Computed values

NiSi (Pnma), free-standing 1.84 nm thick (010) film, 11 atomic layers, with 3.5 N atoms/nm² adsorbed in an ordered layer on the top face
functional: DFT (r2SCAN)
remark: this method missed its lab check on elements' work functions
work function (mean of the top and bottom faces): 4.75 eV

C5H4Me adsorbate layer on the (0001) facet of Ru, 1.59 nm² surface supercell
functional: rev-vdW-DF2
work function (0.6 per nm²): 4.66 eV
mean Bader charge per adsorbate (0.6 per nm²): -0.32 e
work function (1.3 per nm²): 4.18 eV
mean Bader charge per adsorbate (1.3 per nm²): -0.38 e
work function (1.9 per nm²): 3.84 eV
mean Bader charge per adsorbate (1.9 per nm²): -0.44 e

single-atom Li on a suspended graphene sheet with a 4N-substituted divacancy rim, as-landed position, N_sheet = 70 with PBC
functional: r2SCAN+rVV10
work function (on the atom's side): 4.14 eV

bare (100) face of TiN, full inhibitor layer of methoxytrimethylsilane (bound by SiMe3(OMe) → SiC4H11O* + ½ H2), in-plane cell area 1.78 nm², areal density of 2.2 molecules/nm²
functional: r2SCAN+rVV10
remark: its electronic state is in doubt; this layer may not form
work function: 2.77 eV